Q: What does r²SCAN give for H diffusion along the coincidence interface of Rh(111) with N-terminated wurtzite AlN(000-1) (matched at 4:3 surface cells, rotated by 30°, AlN strained by -0.1% and -0.1%) (remark: this method missed its lab check; an idealized interface)?
A: The activation energy including any defect formation (along [-101]) is 0.32 eV, the activation energy including any defect formation (along [1-21]) is 0.32 eV, the activation energy in the easiest direction minus the bulk's is -0.06 eV and the activation energy in the easiest direction minus the bulk's, plus the segregation energy is -0.15 eV.

Task: estimate the ωB97M(2) with measured sublimation enthalpies and rev-vdW-DF2's formation energy of the solid result for the reaction MoCl5(g) + 9 SiH2I2(g) → MoSi2(s) + 9/2 SiI4(g) + 5/2 SiCl2(g) + 9 H2(g) (remark: the same calculation in ωB97M-V missed its lab check).
Answer: reaction enthalpy at 298 K -2.44 eV

Task: estimate the PBE0-D3(BJ) on r²SCAN+rVV10 geometries result for the reaction In-O + HF → In-F + H-O of one molecule with one In-O bond in amorphous phase of InGaZnO4 (single 2.12 Å bond chosen for low E_TS, 6 O around the attacked In, 1 Zn and 2 In around the leaving O, whose other bonds make 116° and 138° with this one) (remark: the same calculation in r2SCAN+rVV10 missed its lab check on reaction energies; a learned potential made the glass; other bonds change too; the search is unsure in glasses with a metal; the molecule falls apart with no barrier; the attacked bond doesn't fully break).
Answer: reaction energy (from the free gas and the empty glass, negative if favourable) -0.86 eV

Task: estimate the LDA result for two GaSe-type In2SSe layers, Se-In-In-S (from the bottom) on S-In-In-Se (from the bottom), AbbA CbbC stacked (atomic planes listed from the bottom, A/B/C for anions and a/b/c for cations) (remark: not checked against measurements).
Answer: energy relative to AbbA BaaB stacking -0.74 meV per unit cell, interlayer spacing between the facing atomic planes 2.855 Å, interlayer shear mode of rigid layers 15.4 cm-1 and interlayer breathing mode of rigid layers 24.5 cm-1

Task: estimate the HSE06 on r²SCAN geometries result for migration of the Ti interstitial in molybdenum carbide Mo2C (space group Pbcn) (b > c > a) (remark: not checked against measurements; a hybrid on so coarse a k-mesh is unreliable in a metal).
Answer: migration barrier (along [001]) 0.98 eV

Q: What does r²SCAN-D4/SMD//B3LYP-D4 give for Ge–Si bond oxidation in Ge(OH)F2-SiH3 (SiGe model cluster) by aqueous HO2⁻ (stepwise oxidative pathway, 1 M etchant, 3 added explicit waters) (remark: this method missed its lab check; ωB97M-V's barriers for Ge and SiGe are far above those from measured etch rates)?
A: The Gibbs energy barrier at 25 °C (largest rise from the reactants or any minimum reached first, even off the path) is 38.4 kJ/mol and the log10 of the Eyring rate per bond in s⁻¹ (25 °C, 1 mol/L of etchant) is 6.1.

Q: What does r²SCAN+rVV10 give for a regular Hf-O bond near the Hf0.5Zr0.5O2(100) (orthorhombic)/SiO2 (amorphous) interface (0.2 Å into the orthorhombic Hf0.5Zr0.5O2 from interface 1, total charge 0, reaction: among the atoms of Hf-O + HF, a step that breaks Zr-O, Hf-O, Hf-O, Hf-O, Si-O and F-H and forms Zr-O, Hf-O, Hf-O, Si-F and O-H) (remark: one path at one site in one model; a more direct path may be much lower; an end point may not be fully relaxed; not checked against measurements)?
A: The forward barrier is 1.49 eV.

Q: What does rev-vdW-DF2 give for the reaction Ru(Me-amd)(CO)* → Ru(Me-amd)* + CO* on Al/Ru-terminated RuAl(110) (Me-amd: N,N'-dimethylacetamidinate) (remark: this method missed its lab check)?
A: The activation barrier from the adsorbed reactant is 0.60 eV.

Q: What does r²SCAN on HSE06 geometries give for the Ta(Hf)–Sc(Hf) pair in hafnium zirconium oxide HfZrO4 (space group Pc) (polar orthorhombic phase, Hf and Zr in alternate (001) planes, charge -1, spin 1/2, about C1 symmetry, nucleus: O with 1 Ta at 2.05 Å, 1 Zr at 2.13 Å and 1 Hf at 2.15 Å, 2.05 Å from the atom with the most spin)?
A: The quadrupole coupling eQVzz/h of ¹⁷O is 2.42 MHz and the net spin on the atom (in its Voronoi cell) is 0.037 electrons.

Q: What does harmonic transition-state theory on optB88-vdW//rev-vdW-DF2 give for the reaction SiH3CH3* → CH3* + SiH3* on Ru/Si-terminated CsCl-type RuSi(110) precovered with 3.1 PF3 per nm² (0.97 nm² surface supercell) (remark: the same calculation in rev-vdW-DF2 missed its lab check on clean surfaces' barriers; it may split as it lands; the surface itself rearranges)?
A: The log10 of the forward rate constant in s⁻¹ (200 °C) is 0.4, the log10 of the forward rate constant in s⁻¹ (300 °C) is 2.6 and the log10 of the forward rate constant in s⁻¹ (400 °C) is 4.1.

Task: estimate the ωB97X-D3(BJ) result for the transition state of the gas-phase protolysis Ti(OH)2Br2 + H2O → Ti(OH)3Br + HBr (singlet path).
Answer: magnitude of the imaginary frequency 655 cm-1 and total Hirshfeld charge on the first reactant's atoms -0.07 e

Q: What does r²SCAN molecular dynamics give for one impact of a neutral 25 eV Ar atom on β-Si3N4(0001) covered with NH2 (6.0 nm⁻²) and NH (6.0 nm⁻²) (θ_i = 0°, aimed at a spot 0.1 Å from the highest-lying Si atom, trajectory line 0.52 Å from H lying 0.9 Å above the top and 0.98 Å from N lying at the top, T = 0 K, depth counted down from the host's highest atom, negative above it) (remark: one trajectory, not a mean)?
A: The distance from the projectile to its nearest atom (at 1.2 fs) is 2.97 Å, the distance from the projectile to its nearest atom (at 7.1 fs) is 2.33 Å, the distance from the projectile to its nearest atom (at 13 fs) is 1.75 Å, the distance from the projectile to its nearest atom (at 19 fs) is 1.41 Å, the distance from the projectile to its nearest atom (at 25.7 fs) is 1.98 Å and the distance from the projectile to its nearest atom (at 34 fs) is 2.08 Å.

Q: What does r²SCAN with a full core hole give for an O atom (neighbours Ga at 1.86 Å (which has 4 O), Ga at 1.95 Å (5 O), Ga at 1.97 Å (4 O)) in amorphous In-Ga-Zn oxide (In:Ga:Zn = 2:1:1) (defect-free, quenched sample 7, 1 eV broadening, energy scale calibrated to ZnO's measured peak) (remark: not checked against measurements; a learned potential made the glass)?
A: The peak cross-section of the O K-edge absorption (the only peak) is 1.31 Mb.

Task: estimate the LAK ΔSCF on r²SCAN geometries result for an O atom (neighbours Zn at 1.98 Å (which has 4 O), In at 2.16 Å (6 O), In at 2.19 Å (6 O), In at 2.30 Å (6 O)) in amorphous In-Zn oxide (In:Zn = 2:1) (defect-free, quenched sample 6) (remark: not checked against measurements; a learned potential made the glass).
Answer: core-level O 1s binding-energy shift (relative to its element's mean in the defect-free film) -0.07 eV

Task: estimate the DD-PBE0 result for interstitial hydrogen in amorphous SnO2 (E_F − E_CBM = 0, Δμ = 0 with respect to ½H2) (remark: a learned potential made the glass; the activation energy is too high, to judge by measurements on In-Ga-Zn oxides).
Answer: standard deviation over samples of the lowest formation energy plus long-range migration barrier (charge +1) 0.16 eV

Task: estimate the HSE06 on r²SCAN+rVV10 geometries result for Sc-doped polar orthorhombic HfO2 (Pca2₁) with Sc on 6.25% of cation sites and charge-compensating vacancies on 1.56% of O sites ((111) epitaxial film, biaxial strain of -1%, alloy modelled by one Hf30Sc2O63 SQS, spatially uniform switching via a tetragonal structure).
Answer: computed band gap (at the transition state) 5.6 eV

Q: What does DD-PBE0 on HSE06 geometries give for the S(Ge)–Bi(Ge) pair in α-Ge (at the measured lattice, charge 0, spin 1/2, about Cs symmetry, nucleus: Ge with 4 Ge at 2.45 Å, 6.22 Å from the atom with the most spin) (remark: this charge is never the stable one; sensitive to the k-mesh; the isotropic part lacks core polarization)?
A: The isotropic ⁷³Ge hyperfine coupling a is -9.96 MHz and the axial ⁷³Ge hyperfine coupling b (A∥ = a + 2b) is -0.31 MHz.

Q: What does rev-vdW-DF2 give for Co(CO)2(ads) on (Al,Co)-terminated CoAl(110) with preadsorbed Al (13.2 nm⁻²) (0.91 nm² surface supercell)?
A: The net Bader charge on the adsorbate is -1.84 e, the work function change on adsorption is 0.26 eV and the highest harmonic wavenumber of the adsorbate is 1924 cm-1.

Q: What does r²SCAN give for O_i in the interfacial region of Si2N2O on Si(001) (0.6 Å into the Si from interface 2, bonded to 2 Si at charge 0, bonded to 2 Si at charge -2) (remark: one site in one model; one charge is only metastable; the defect moves or rebonds away from this site; the same calculation in HSE06 missed its lab check)?
A: The transition level above valence band of Si (0/-1) is 3.77 eV.

Task: estimate the optB88-vdW on rev-vdW-DF2 geometries result for an ordered monolayer of the alkyne C20H38 (R-C≡CH → RCC* + ½ H2, R = octadecyl) on pristine Al(111) (remark: not checked against measurements; a thicker slab binds a little more weakly; a small difference, which magnifies errors).
Answer: reaction energy per added molecule (on going from 3.63 to 4.15 per nm², negative if favourable) -3.0 eV and reaction energy per added molecule (on going from 4.15 to 4.84 per nm², negative if favourable) -2.1 eV

Q: What does r²SCAN give for zinc blende GaN with P on 2.08% of the anion sites (unstrained Ga48PN47 supercell) (remark: not checked against measurements)?
A: The lattice constant a is 4.519 Å.

Task: estimate the r²SCAN+rVV10//rev-vdW-DF2 result for cyclo[CH2CH2CH2CH2CH2CH2](ads) on Rh(100) (remark: the same calculation in rev-vdW-DF2 missed its lab check on binding energies).
Answer: harmonic free energy of adsorption at 10 Pa (200 °C) 0.13 eV, harmonic free energy of adsorption at 10 Pa (300 °C) 0.35 eV and harmonic free energy of adsorption at 10 Pa (400 °C) 0.58 eV

Q: What does r²SCAN give for Ir diffusion via vacancies in molybdenum carbide MoC (space group P-6m2) (on the C sublattice, in a pair with one C vacancy) (remark: not checked against measurements; may not be converged with the cell's size; the host rearranges differently round the pair and the lone vacancy)?
A: The solute-vacancy binding energy (positive if they attract) is 1.22 eV.

Task: estimate the rev-vdW-DF2 result for an ordered monolayer of the phosphonic acid C4H11O3P (R-PO(OH)2 → RPO3H* + H*, R = butyl, H* on a surface anion) on bare AlN(10-10) (4.32 molecules per nm², 2 per cell) (remark: not checked against measurements; protons moved, so the layer isn't quite the equation's product; the molecules pull a cation off the surface, and may etch it).
Answer: reaction energy per molecule (from the uncoated surface and the gas, negative if favourable) -5.85 eV and reaction energy per area (from the uncoated surface and the gas, negative if favourable) -25.3 eV/nm²

Task: estimate the r²SCAN on HSE06 geometries result for the Fe(Ga)–As(N) pair in wurtzite GaN (space group P63mc) (charge +1, spin 2, about C3v symmetry, nucleus: Ga with 4 N at 1.94 to 1.95 Å, 3.25 Å from the atom with the most spin, mean of 6 alike) (remark: may be spin-contaminated).
Answer: quadrupole coupling eQVzz/h of ⁶⁹Ga -5.60 MHz and net spin on the atom (in its Voronoi cell) 0.011 electrons

Q: What does HSE06 ΔSCF on r²SCAN+rVV10 geometries give for a C atom (in C6H16NSi; bonded to H, N and 2 C; one of 2 alike) of reacted SiH3(NiPr2) (split into C6H16NSi (on O) and H (on Zn)) on hydroxyl-terminated wurtzite ZnO(0001) with bridging OH at a surface density of 5.6 nm⁻² (surface coverage 0.92 nm⁻²) (remark: not checked against measurements; the slab has an unscreened polarization field; other products may be lower)?
A: The core-level C 1s binding-energy shift (relative to C bonded to H, N and 2 C in gaseous SiH3(NiPr2)) is -1.94 eV.

Task: estimate the rev-vdW-DF2//r²SCAN+rVV10 result for EtOH adsorbate on bare NiO(100) (non-dissociative adsorption, θ = 0.73 nm⁻²) (remark: not checked against measurements; no Hubbard U).
Answer: adsorption energy (negative if bound) -0.81 eV

Q: What does harmonic transition-state theory on r²SCAN+rVV10//rev-vdW-DF2 give for the reaction Ir(MeCp)(cod)* → Ir(cod)* + (MeCp)* on Ir(211) precovered with 7.7 NH per nm² (1.82 nm² cell, cod: 1,5-cyclooctadiene) (remark: the same calculation in rev-vdW-DF2 missed its lab check on clean surfaces' barriers; may be too fast, as any rise to the separated fragments isn't counted)?
A: The log10 of the forward rate constant in s⁻¹ (200 °C) is 7.2, the log10 of the forward rate constant in s⁻¹ (300 °C) is 7.6 and the log10 of the forward rate constant in s⁻¹ (400 °C) is 7.9.

Q: What does rev-vdW-DF2 on r²SCAN+rVV10 geometries give for one H2O molecule in amorphous Nb2O5 (remark: not checked against measurements; a learned potential made the glass; for the intact gas, which may also react with the glass; in some cells one of the path's saddles is unconfirmed, so the barrier may be too low, or a lower path may be missing, or what the saddle joins is unconfirmed, or the barrier is only a lower bound for its path, or the energy may include a settling of the glass)?
A: The barrier to permeation (highest point of the easiest path through the glass, relative to the free gas, median over 5 cells) is 0.22 eV.

Task: estimate the HSE06 result for the point defect P(Al) in indium aluminum arsenide InAl3As4 (space group P-43m) (ordered compound, μ_i set to the pure elements) (remark: not checked against measurements).
Answer: formation energy with Fermi level in mid gap 3.22 eV, most stable charge with Fermi level in mid gap 1 e, formation energy with Fermi level at valence band top (charge +2) 1.32 eV, formation energy with Fermi level at valence band top (charge +1) 2.14 eV, formation energy with Fermi level at valence band top (charge 0) 3.30 eV and formation energy with Fermi level at valence band top (charge -1) 4.99 eV

Q: What does r²SCAN+rVV10 give for the band of the Si-H stretch of SiH bonded to three Si (one mode per cell) at the reacting site after the step SnH4(g) → SnH3* + H* (at the two atoms of one dimer (bare Si and bare Si)) on clean Si(001)-2×1 (2.4 nm² cell) (remark: not checked against measurements; the product may have lower forms)?
A: The infrared intensity (per cell, field normal to the surface) is 10 km/mol.

Q: What does harmonic transition-state theory on r²SCAN+rVV10//rev-vdW-DF2 give for the surface dissociation step CO(ad) → C(ad) + O(ad) on Ti5Si3(0001), Si/Ti termination (remark: the same calculation in rev-vdW-DF2 missed its lab check on barriers; run without spin, with rev-vdW-DF2's change with spin added; the program warned about an electronic state)?
A: The log10 of the forward rate constant in s⁻¹ (200 °C) is 3.2, the log10 of the forward rate constant in s⁻¹ (300 °C) is 5.0, the log10 of the forward rate constant in s⁻¹ (400 °C) is 6.2 and the log10 of the reaction probability per collision from the gas (300 °C) is 0.0.